At the PBEsol level, Si on Ti's site in a stack of monoclinic HfO2(010) between TiN(001) electrodes (at interface 1, in the electrode monolayer next to the oxide, with 5 N–defect and 1 O–defect bonds, 9.4×10¹³ cm⁻²) (remark: one site in one model; only its sign was checked against measurements) shows an electron barrier shift (positive for an increase in effective work function) of -0.08 eV.
At the HSE06 level, the F_O substitution in the TiN(001)/amorphous ZrO2/TiN(001) sandwich (2.0 Å from the outermost atomic plane of the electrode at interface 1, coordinated by 1 Ti and 3 Zr, 8.6×10¹³ cm⁻²) (remark: one site in one model; includes another atom's leaving its site; includes a wider rearrangement of the stack; the oxide holds a little charge at the Fermi level; only its sign was checked against measurements) shows an electron barrier shift (positive for an increase in effective work function) of -0.15 eV.
At the LAK level, interstitial O in a stack of orthorhombic Hf0.5Zr0.5O2 between W(001) electrodes with 6.0 more O per nm² (at interface 2, within the outer electrode plane, coverage 7.5×10¹³ cm⁻²) (remark: one site in one model; includes a wider rearrangement of the stack; only its sign was checked against measurements) shows an electron barrier shift (positive for an increase in effective work function) of -0.07 eV.
At the LAK level, interstitial H in a stack of orthorhombic Hf0.5Zr0.5O2 between TiN(111) electrodes with 5.6 more O per nm² (2.5 angstrom from the electrode's outer atomic plane at interface no. 1, 6.3×10¹³ per square centimetre) (remark: one site in one model; the oxide holds a little charge at the Fermi level; only its sign was checked against measurements) shows an electron barrier shift (positive for an increase in effective work function) of 0.14 eV.